Q: What does r2SCAN meta-GGA give for Ca2RuSn3 in P63/mmc?
A: The mean atomic volume is 23.3 Å³ per atom.

Task: estimate the r2SCAN meta-GGA result for V11Al in Immm, no. 71 (remark: metallic, and in good metals electrons carry most of the heat).
Answer: K/G 3.12, longitudinal speed of sound 5.85 km s⁻¹, transverse sound velocity 2.77 km s⁻¹, average sound velocity 3.12 km s⁻¹, T_D 388 K and amorphous limit of the lattice thermal conductivity 1.1 W m-1 K-1

Task: estimate the r2SCAN meta-GGA result for La8Au2Si in C2/m, no. 12.
Answer: shear modulus of elasticity 15.7 GPa, tensile modulus 41.2 GPa, Poisson ratio (ν) 0.31, crystallographic density D_x 7.47 g/cm^3, inverse volume compressibility 35.4 GPa and A_U 0.52

Q: What does r²SCAN+rVV10 give for NaSnP in P6_3mc, no. 186?
A: The E_form is -0.39 eV per atom.

Q: What does r²SCAN+rVV10 give for Ta3MoS8 in Cm?
A: The mean atomic volume is 19.1 Å³ per atom.

Q: What does r2SCAN meta-GGA give for Ba2Mg3AuSn4 in P-4m2, no. 115?
A: The avg. Bader vol. (Ba) is 29.4 Å^3, the avg. Bader vol. (Mg) is 8.4 Å^3, the avg. Bader vol. (Au) is 30.7 Å^3 and the avg. Bader vol. (Sn) is 42.0 Å^3.

Q: What does r2SCAN meta-GGA give for FeNiPt2 in P4/mmm?
A: The shear modulus of elasticity is 104 GPa, the tensile modulus is 272 GPa, the Poisson ratio (ν) is 0.30, the crystallographic density D_x is 15.5 g/cm^3, the inverse volume compressibility is 232 GPa and the A_U is 0.45.
As measured, it has a density of 15.39 g/cm³ (ferronickelplatinum, calculated from X-ray cell).

Task: estimate the r2SCAN meta-GGA result for Mg3HfPt12 in P4/mmm, no. 123.
Answer: compression modulus 216 GPa